According to GGA-PBE, LiSbTiSnO₆ (space group #146) has a harmonic mean of the directional hole effective masses of 1.368 m₀, an elastic stiffness c11 of 158.0 GPa, an elastic stiffness c12 of 111.6 GPa, an elastic stiffness c13 of 43.62 GPa, an elastic stiffness c33 of 169.2 GPa and an elastic stiffness c44 of 36.04 GPa.
According to LDA, Na3BSeS2 (space group C2/c) has a mixing energy relative to Na₃BS₃ and Na₃BSe₃ in the C2/c structure of 3.726 meV per atom.
According to LDA, a neutral N vacancy in TaNbN₂ (space group #44) (32 atoms per supercell) has an average outward movement of the atoms coordinating the defect site of 0.009 Å and a max. displacement of host atoms of 0.024 Å.
At the PBE+D3(BJ) level, a freestanding sheet of ZrTaS₄ (space group #10) (1-layer) shows an average distance from each atom to its closest neighbor of 2.488 Å, a vertical distance between the top and bottom atoms of 3.048 Å, a unit-cell edge length a of 3.469 Å and a cell parameter along the b axis of 6.045 Å.
According to r²SCAN, the (100) surface of Hf3ZrTi2N6 (space group C2/m) (9.4 Å film) has an average distance from each atom to its closest neighbor of 2.135 Å, a geometric slab thickness excluding atomic radii of 7.818 Å and a min. internuclear distance of 2.076 Å.
At the B3LYP level, ScAl₂InN₄ (space group #47) (remark: doubtful: it includes the strain energy of another functional's geometry) shows a mixing energy relative to Sc₃InN₄ and Al₃InN₄ in the Pmmm structure of 131.0 meV per atom.
According to PBE+D3(BJ), the (11-20) surface of Zn₂SSe (space group #160) (7.8 Å thick film) has a VBM depth below vacuum of 5.86 eV.
At the AM05 level, InGa₂Al₂Sb₄As (space group #8) (remark: doubtful: the gap is so narrow that the bands may be crossed or inverted) shows a calculated VBM–CBM gap of 0.09 eV.
At the LDA level, a freestanding sheet of PbMnCl₂I₂ (space group #10) (2-layer) shows a maximum site-projected spin moment of 4.277 Bohr magnetons.
According to GGA-PBE, the (10-10) surface of manganese bismuth (space group #194) (14.9 Å thick film) has an E_vac − E_F of 4.28 eV.
According to HSE06@PBE, the (110) surface of CsKTe3 (space group Cmc21) (20.8 Å film) has a VBM depth below vacuum of 4.75 eV.
At the HSE06+D3(BJ) level, a neutral Al vacancy (next to 1 As and 3 P) in Al₂PAs (space group #160) (28 atoms per supercell) (remark: doubtful) shows a net spin magnetic moment per cell of 2.999 Bohr magnetons.